At the RPBE//rev-vdW-DF2 level, the reaction Pt(CH3)3(Cp)* → Pt(CH3)3* + (Cp)* on Si-terminated PtSi(011) (axes b < a < c) precovered with 3.8 CH3 per nm² (1.58 nm² cell) (remark: the barrier may be too high, as the path starts above the reactants' lowest state; the saddle has no imaginary mode on a rigid slab; further bonds break past the saddle) shows an energy of the activated complex relative to the reactant in the gas phase of 1.64 eV.